1. pristine (0001) facet of β-phase Si₃N₄, C atom (bonded to 3 H and N; C-N 1.49 Å) of intact adsorbed Hf(NEtMe)4, coverage 0.67 per nm²: HSE06 ΔSCF on r²SCAN+rVV10 geometries (remark: not checked against measurements; the surface is metastable, as it has a lower form; partly dissociated, with a bond stretched by over 18%) core-level C 1s binding-energy shift (relative to C bonded to 3 H and N in gaseous Hf(NEtMe)4, a mean over 4 such atoms) -0.38 eV
2. hydroxylated monoclinic HfO2(-111), with 2.3 terminal OH and 2.3 bridging OH per nm², C atom (in C16H40N4Ta; bonded to N and 3 C) of reacted Ta(NtBu)(NEt2)3 (turned into C16H40N4Ta (with H from the slab, on O)), coverage 0.57 per nm²: HSE06 ΔSCF on r²SCAN+rVV10 geometries (remark: not checked against measurements; other products may be lower) core-level C 1s binding-energy shift (relative to C bonded to N and 3 C in gaseous Ta(NtBu)(NEt2)3) -0.06 eV
3. clean p(2×2)-reconstructed Si₀.₅Ge₀.₅(100) surface with asymmetric dimers, C atom (bonded to H, 2 C and O) of intact adsorbed iPrOH, coverage 0.82 per nm²: HSE06 ΔSCF on r²SCAN+rVV10 geometries (remark: not checked against measurements; one random arrangement of the alloy; less sure, as electrons probably drifted into a level that the hole pulls down) core-level C 1s binding-energy shift (relative to C bonded to H, O and 2 C in gaseous iPrOH) -0.06 eV
4. α-cristobalite SiO₂(101) with 4.9 Q³ silanols/nm², C atom (in C12H15HfS; bonded to H, 2 C and Hf; one of 8 alike) of the adsorbed product of the step O-Hf(MeCp)2(OMe)* + H2S → O-Hf(MeCp)2(SH)* + MeOH (earlier: Hf(MeCp)2Me(OMe) binds at O-H and loses Me as CH4), coverage 0.61 per nm²: PBEsol ΔSCF on r²SCAN+rVV10 geometries (remark: not checked against measurements; the product may have lower forms) core-level C 1s binding-energy shift (relative to C bonded to H, 2 C and Hf in gaseous Hf(MeCp)2Me(OMe), a mean over 4 such atoms) 0.38 eV
5. 4H-SiC (P63mc), Sc on Si's site next to interstitial H, 4H polytype, charge -2, on the Si site with 4 C at 1.88 to 1.89 Å, atom: C with 3 Si at 1.80 to 1.83 Å and 1 Sc at 2.13 Å, 2.1 Å from the defect: HSE06 ΔSCF on r²SCAN geometries (remark: such values missed their lab check) core-level C 1s binding-energy shift (relative to the same site in the perfect crystal) -1.98 eV, core-level C 1s binding-energy shift (relative to the mean over C's sites in the perfect crystal) -2.00 eV
6. hydroxylated (0001) surface of α-Al₂O₃ with a bridging OH density of 15.3 nm⁻², C atom (bonded to 3 H and C) of intact adsorbed AlH3(NEtMe2), coverage 0.73 per nm²: HSE06 ΔSCF on r²SCAN+rVV10 geometries (remark: not checked against measurements) core-level C 1s binding-energy shift (relative to C bonded to 3 H and C in gaseous AlH3(NEtMe2)) -1.04 eV
7. adsorbate-free W (110) facet, C atom (bonded to H, O and C, and to 2 W of the surface) of intact adsorbed butanal, coverage 0.88 per nm²: PBEsol ΔSCF on r²SCAN+rVV10 geometries (remark: not checked against measurements) core-level C 1s binding-energy shift (relative to C bonded to H, O and C in gaseous butanal, after adding the adsorbate-free surface's work function) -2.79 eV
8. hydroxylated β-Ga2O3(010), with 5.8 terminal OH and 5.8 bridging OH per nm², C atom (in C4H10GaO; bonded to 2 H, O and C) of the adsorbed product of the step O-GaEt2* + N2O → O-GaEt(OEt)* + N2 (earlier: GaEt3 binds at O-H and loses Et as C2H6), coverage 0.73 per nm²: HSE06 ΔSCF on r²SCAN+rVV10 geometries (remark: not checked against measurements; the product may have lower forms) core-level C 1s binding-energy shift (relative to C bonded to 3 H and C in gaseous GaEt3) 1.06 eV
9. SiO₂ on 4H-SiC(0001) and (000-1), C atom (bonded to 3 Si at 1.77 to 1.79 Å; 2.4 Å from the defect's centre; 1.0 Å into the 4H-SiC from the interface at the Si face (0001) of 4H-SiC) at a Si vacancy with added 2 H (charge -2; 3.4 Å into the 4H-SiC from the interface at the Si face (0001) of 4H-SiC) in a stack: PBEsol ΔSCF on HSE06 geometries (remark: atoms' shifts narrowly missed their lab check; one small model of the interface) core-level C 1s binding-energy shift (relative to the same atom without the defect) -2.51 eV, initial-state part of the C 1s shift (relative to the same atom without the defect) -2.47 eV, final-state (screening) part of the C 1s shift (relative to the same atom without the defect) -0.04 eV
10. am-InGaZnO₄ with a surface OH concentration of 6.9 per nm², C atom (in C8H19N2Ta; bonded to N and 3 C) of the adsorbed product of the step O-H* + O-Ta(NtBu)(NEt2)2* → (O)2Ta(NtBu)(NEt2)* + HNEt2 (earlier: Ta(NtBu)(NEt2)3 binds at O-H and loses NEt2 as HNEt2), coverage 0.86 per nm²: HSE06 ΔSCF on r²SCAN+rVV10 geometries (remark: not checked against measurements; one small patch, and a learned potential made the glass; the surface is metastable, as it has a lower form; the product may have lower forms) core-level C 1s binding-energy shift (relative to C bonded to N and 3 C in gaseous Ta(NtBu)(NEt2)3) -0.74 eV
11. bare Pt(111), C atom (in C11H10Co2O5; bonded to O and Co; C-O 1.14 Å, C-Co 1.75 Å) of the adsorbed product of the step CCTBA → CO* + C11H10Co2O5* (CCTBA dissociates at its Co-C bond), coverage 0.94 per nm²: r²SCAN ΔSCF on r²SCAN+rVV10 geometries (remark: not checked against measurements; the program warned about the relaxation's electronic state; the product may have lower forms) core-level C 1s binding-energy shift (relative to C bonded to O and Co in gaseous CCTBA, a mean over 6 such atoms, after adding the adsorbate-free surface's work function) -1.64 eV, initial-state part of the C 1s shift (relative to C bonded to O and Co in gaseous CCTBA, a mean over 6 such atoms, after adding the adsorbate-free surface's work function) 0.64 eV, final-state (screening) part of the C 1s shift (relative to C bonded to O and Co in gaseous CCTBA, a mean over 6 such atoms, after adding the adsorbate-free surface's work function) -2.28 eV
12. bare Cu2O(111), C atom (in C13H17HfO; bonded to 3 H and O) of reacted Hf(MeCp)2Me(OMe) (split into C13H17HfO (on O) and CH3 (on Cu)), coverage 0.81 per nm²: r²SCAN ΔSCF on r²SCAN+rVV10 geometries (remark: not checked against measurements; another termination may be more stable; the surface is metastable, as it has a lower form; includes a rearrangement of the slab; other products may be lower) core-level C 1s binding-energy shift (relative to C bonded to 3 H and O in gaseous Hf(MeCp)2Me(OMe)) -0.32 eV, initial-state part of the C 1s shift (relative to C bonded to 3 H and O in gaseous Hf(MeCp)2Me(OMe)) 1.16 eV, final-state (screening) part of the C 1s shift (relative to C bonded to 3 H and O in gaseous Hf(MeCp)2Me(OMe)) -1.48 eV
13. Ge(100)-(2×1):H with H–Ge–Ge–H dimers, C atom (in C2H5Zn; bonded to 2 H, C and Zn) of the adsorbed product of the step Ge-H* + ZnEt2 → Ge-ZnEt* + C2H6, coverage 0.78 per nm²: r²SCAN ΔSCF on r²SCAN+rVV10 geometries (remark: not checked against measurements; the product may have lower forms) core-level C 1s binding-energy shift (relative to C bonded to 2 H, C and Zn in gaseous ZnEt2) -1.07 eV, initial-state part of the C 1s shift (relative to C bonded to 2 H, C and Zn in gaseous ZnEt2) 0.56 eV, final-state (screening) part of the C 1s shift (relative to C bonded to 2 H, C and Zn in gaseous ZnEt2) -1.63 eV
14. AlN(0001) with 3/4 ML of F (1 ML = one per top-layer Al atom), C atom (bonded to 2 H, O and C) of intact adsorbed EtOH, coverage 1.00 per nm²: PBEsol ΔSCF on r²SCAN+rVV10 geometries (remark: not checked against measurements; the slab has an unscreened polarization field; a bond of the surface opens) core-level C 1s binding-energy shift (relative to C bonded to 2 H, O and C in gaseous EtOH) 0.21 eV
15. 0.25 ML O(hcp)/Ru(0001)-(2×2), C atom (bonded to 3 H and C; one of 3 alike) of intact adsorbed (3-aminopropyl)triethoxysilane, coverage 0.57 per nm²: PBEsol ΔSCF on r²SCAN+rVV10 geometries (remark: not checked against measurements; the hole is probably overscreened in this small cell; a charge-transfer final state, so the main line may lie higher) core-level C 1s binding-energy shift (relative to C bonded to 3 H and C in gaseous APTES, after adding the adsorbate-free surface's work function) 0.92 eV
16. bare Cu(111), C atom (bonded to O and 2 C; one of 2 alike) of intact adsorbed acetylacetone (enol), coverage 1.14 per nm²: RPBE ΔSCF on r²SCAN+rVV10 geometries (remark: not checked against measurements) core-level C 1s binding-energy shift (relative to C bonded to O and 2 C in gaseous Hacac, C-O 1.25 Å, C-C 1.43 to 1.50 Å, after adding the adsorbate-free surface's work function) -2.33 eV
17. chlorinated rutile TiO2(110), with 2.6 terminal Cl and 2.6 bridging Cl per nm², C atom (bonded to 2 H, C and S) of intact adsorbed EtSH, coverage 0.87 per nm²: r²SCAN ΔSCF on r²SCAN+rVV10 geometries (remark: not checked against measurements) core-level C 1s binding-energy shift (relative to C bonded to 2 H, C and S in gaseous EtSH) -0.32 eV, initial-state part of the C 1s shift (relative to C bonded to 2 H, C and S in gaseous EtSH) 1.42 eV, final-state (screening) part of the C 1s shift (relative to C bonded to 2 H, C and S in gaseous EtSH) -1.74 eV
18. adsorbate-free Mo (110) facet, C atom (bonded to H, 2 C and Pt, and to Mo of the surface) of intact adsorbed Pt(MeCp)Me3, coverage 0.89 per nm²: RPBE ΔSCF on r²SCAN+rVV10 geometries (remark: not checked against measurements; partly dissociated, with a bond stretched by over 18%) core-level C 1s binding-energy shift (relative to C bonded to H, 2 C and Pt in gaseous Pt(MeCp)Me3, 1.41, 1.43 and 2.33 Å from its heavy neighbours, after adding the adsorbate-free surface's work function) -1.33 eV